Ca on Al's site next to Ge on Al's site in wurtzite AlN in P63mc (charge -1, spin 1/2, about C1 symmetry, nucleus: Ca with 5 N at 2.19 to 2.96 Å, part of the defect, 3.28 Å from the atom with the most spin) was studied in r²SCAN on HSE06 geometries (remark: this charge is never the stable one), where its quadrupole coupling constant e²qQ/h of ⁴³Ca equals -1.17 MHz and its spin density integrated over the atom's Voronoi cell equals 0.001 electrons.